BiTe3 [P4/mmm]; PET-MAD-S 1.6 (machine-learned potential); lowest optical phonon at the zone centre (negative if imaginary): 25.52 cm⁻¹
half-Heusler LiZnAs, at 1.5 GPa; GGA-PBEsol; lowest optical phonon at the zone centre (negative if imaginary): 191.6 cm⁻¹; birefringence (extraordinary less ordinary index): 0.000
moncheite (PtTe2), +0.75% shear strain between [1-100] and [11-20]; HSE; lowest optical phonon at the zone centre (negative if imaginary): 115.5 cm⁻¹
monoclinic Pb2Sn2HgSe5 [Cm, #8]; r²SCAN; lowest optical phonon at the zone centre (negative if imaginary): 22.79 cm⁻¹
tetragonal Ag2HgGeTe4 [I-4, #82], +1.5% biaxial strain in the (001) plane, other dimensions held; GGA-PBEsol; lowest optical phonon at the zone centre (negative if imaginary): 26.78 cm⁻¹
rhombohedral ordered ScSi0.5Ge0.5Se3 [R3, #146], -4.5% biaxial strain in the (0001) plane; DFT-LDA; lowest optical phonon at the zone centre (negative if imaginary): 87.05 cm⁻¹
rhombohedral Cs2K2ZnP2 [R-3m, #166], -0.75% biaxial strain in the (11-20) plane; r²SCAN; lowest optical phonon at the zone centre (negative if imaginary): 39.97 cm⁻¹; mean electronic relative permittivity: 4.475; long-wavelength refractive index (mean over directions): 2.115
orthorhombic ordered BaSe0.25S0.5Te0.25 [Pmmm, #47]; r2SCAN+D3(BJ)-ATM; lowest optical phonon at the zone centre (negative if imaginary): 42.99 cm⁻¹; mean electronic relative permittivity: 4.772; long-wavelength refractive index (mean over directions): 2.184
orthorhombic SrZnInGe2 [Imm2, #44]; HSE; lowest optical phonon at the zone centre (negative if imaginary): 60.19 cm⁻¹
InGeTe2 [R-3m], +1.5% biaxial strain in the (0001) plane; r²SCAN; lowest optical phonon at the zone centre (negative if imaginary): 11.52 cm⁻¹
orthorhombic Al2Te5 [Cmc21, #36], +2% biaxial strain in the (001) plane; HSE06+D3; lowest optical phonon at the zone centre (negative if imaginary): -29.81 cm⁻¹
orthorhombic WSi3C4 [Amm2, #38], -3% biaxial strain in the (001) plane; r²SCAN; lowest optical phonon at the zone centre (negative if imaginary): 141.0 cm⁻¹
cubic MgPtCuPb [F-43m, #216]; PBEsol+SOC; lowest optical phonon at the zone centre (negative if imaginary): 65.20 cm⁻¹
orthorhombic TlHBr [Immm, #71]; WC; lowest optical phonon at the zone centre (negative if imaginary): -195.4 cm⁻¹
monoclinic InAlBP3 [Cm, #8]; PET-MAD-S 1.6 (machine-learned potential); lowest optical phonon at the zone centre (negative if imaginary): 104.4 cm⁻¹; mean lattice thermal conductivity at 300 K: 26.32 W/(m K); mean lattice thermal conductivity at 300 K with a single isotope of each element: 26.48 W/(m K)
orthorhombic ordered HfSi0.75Ge0.25 [Pmm2, #25]; r²SCAN; lowest optical phonon at the zone centre (negative if imaginary): 78.63 cm⁻¹
orthorhombic ordered YHf0.5Ti1.5Ir2 [C222, #21], -0.8% uniaxial strain along [100]; PET-OMAD-S (machine-learned potential); lowest optical phonon at the zone centre (negative if imaginary): 62.16 cm⁻¹
monoclinic BaSrHf3Se8 [Cm, #8]; GGA-PBEsol; lowest optical phonon at the zone centre (negative if imaginary): 47.30 cm⁻¹
cubic HfRuNiAl [F-43m, #216]; vdW-DF3-opt2; lowest optical phonon at the zone centre (negative if imaginary): 179.6 cm⁻¹
MoNi [Pmma], +4.5% shear strain between [001] and [100]; PET-MAD-S 1.6 (machine-learned potential); lowest optical phonon at the zone centre (negative if imaginary): 89.89 cm⁻¹
orthorhombic ZrWB4 [Immm, #71]; r²SCAN; lowest optical phonon at the zone centre (negative if imaginary): 142.4 cm⁻¹
rhombohedral Ag3Sn4 [R-3m, #166]; WC; lowest optical phonon at the zone centre (negative if imaginary): 42.29 cm⁻¹
hexagonal Zr2N2Se [P63/mmc, #194], -0.5% biaxial strain in the (0001) plane; HISS; lowest optical phonon at the zone centre (negative if imaginary): 74.12 cm⁻¹
rhombohedral PbGe7 [R3, #146]; PET-OMat-S (machine-learned potential); lowest optical phonon at the zone centre (negative if imaginary): 40.89 cm⁻¹
Sc3RuAg2 [P4/mmm]; PET-OMat-S (machine-learned potential); lowest optical phonon at the zone centre (negative if imaginary): 73.77 cm⁻¹
Cs3Au2Cl [Immm]; GGA-PBEsol; lowest optical phonon at the zone centre (negative if imaginary): 23.95 cm⁻¹; mean electronic relative permittivity: 3.526; long-wavelength refractive index (mean over directions): 1.878
trigonal Co2Sn2Ge [P-3m1, #164], on the lattice of Co2Al2Ge; HSE; lowest optical phonon at the zone centre (negative if imaginary): 157.3 cm⁻¹
TaPt2 [I4/mmm]; GGA-PBEsol; lowest optical phonon at the zone centre (negative if imaginary): 111.8 cm⁻¹
BeCd4S4Se [R3m]; r²SCAN; lowest optical phonon at the zone centre (negative if imaginary): 24.82 cm⁻¹
monoclinic ordered Zr0.5Ti0.5Te2 [P2/m, #10], +2.4% biaxial strain in the (100) plane, other dimensions held; r2SCAN+D3(BJ); lowest optical phonon at the zone centre (negative if imaginary): 71.04 cm⁻¹
rhombohedral InAlO3 [R3m, #160], at 12 GPa; r²SCAN; lowest optical phonon at the zone centre (negative if imaginary): 197.2 cm⁻¹; mean lattice thermal conductivity at 300 K: 44.08 W/(m K); lattice thermal conductivity across the c axis at 300 K: 46.49 W/(m K); lattice thermal conductivity along the c axis at 300 K: 39.27 W/(m K); mean lattice thermal conductivity at 300 K with a single isotope of each element: 44.19 W/(m K)
orthorhombic LaRh2Pt3 [Cmmm, #65]; MACE-MPA-0 (machine-learned potential); lowest optical phonon at the zone centre (negative if imaginary): 55.62 cm⁻¹